Computed values

At the r²SCAN level, K2TiMoO6 (space group P4/mmm) (at 10 GPa) shows a density of states within about 0.2 eV of the Fermi energy of 0.090 states/eV per atom.